Simulation summary

Ba2InSbO6 (Fm-3m), interstitial H, in the growth that favours it most by r²SCAN with HSE06 band edges -> formation energy with Fermi level in mid gap -0.12 eV
Ba2LaNbO6 (C2/m), Ba-on-La antisite defect (Ba_{La}), at the chemical potential limit most favorable to the defect by r²SCAN with HSE06 band edges -> formation energy with Fermi level in mid gap 0.11 eV